- gaseous TaH2, name: tantalum dihydride: ωB97M-V//ωB97X-D3(BJ) (remark: a ground state's spin is unsure) Ta 5d component of the MO emptied upon vertical ionization 94 %, rms radius of the orbital vacated by ionization without geometry relaxation 1.3 Å
- gaseous TaH2F, name: fluorodihydridotantalum: ωB97M-V//ωB97X-D3(BJ) Ta 5d component of the MO emptied upon vertical ionization 97 %, rms radius of the orbital vacated by ionization without geometry relaxation 1.3 Å
- gaseous TaFCl3, name: trichlorofluorotantalum: ωB97M-V//ωB97X-D3(BJ) Ta 5d component of the MO emptied upon vertical ionization 65 %, Cl 3p component of the MO emptied upon vertical ionization 20 %, Ta 6s component of the MO emptied upon vertical ionization 6 %, portion of the vertically ionised orbital falling outside the shells occupied in the free atoms 6 %, rms radius of the orbital vacated by ionization without geometry relaxation 1.6 Å
- gaseous TaH2Cl2, name: dichlorodihydridotantalum: ωB97M-V//ωB97X-D3(BJ) Ta 5d component of the MO emptied upon vertical ionization 90 %, Cl 3p component of the MO emptied upon vertical ionization 6 %, portion of the vertically ionised orbital falling outside the shells occupied in the free atoms 4 %, rms radius of the orbital vacated by ionization without geometry relaxation 1.4 Å
- gaseous TaMe2, name: dimethyltantalum: ωB97M-V//ωB97X-D3(BJ) Ta 5d component of the MO emptied upon vertical ionization 50 %, Ta 6s component of the MO emptied upon vertical ionization 46 %, rms radius of the orbital vacated by ionization without geometry relaxation 1.7 Å
- gaseous TaCl2(OMe), name: dichloro(methoxo)tantalum: ωB97M-V//ωB97X-D3(BJ) (remark: spin-contaminated) Ta 5d component of the MO emptied upon vertical ionization 67 %, Ta 6s component of the MO emptied upon vertical ionization 29 %, rms radius of the orbital vacated by ionization without geometry relaxation 1.5 Å
- gaseous TaF2(NH2), name: amidodifluorotantalum: ωB97M-V//ωB97X-D3(BJ) Ta 5d component of the MO emptied upon vertical ionization 58 %, Ta 6s component of the MO emptied upon vertical ionization 40 %, rms radius of the orbital vacated by ionization without geometry relaxation 1.6 Å